{"compound": "α-cristobalite SiO₂(101) with 4.9 Q³ silanols/nm²", "system": "surface O atom (bonded to H and Si, and to Ta of the adsorbate; donating an H bond to O; 0.1 Å below the adsorbate-free surface's top heavy atom) beside the adsorbed product of the step O-TaCl4* + NH3 → O-TaCl3(NH2)* + HCl (earlier: TaCl5 binds at O-H and loses Cl as HCl), adsorbed at a surface density of 0.61 × 10¹⁴ per cm²", "method": "r2SCAN+rVV10", "remark": "the product may have lower forms", "r(O-H) [Å]": 0.98, "r(O-Si) [Å]": 1.68, "surface–adsorbate O–Ta bond length [Å]": 2.39, "H···O distance of the donated hydrogen bond [Å]": 2.10}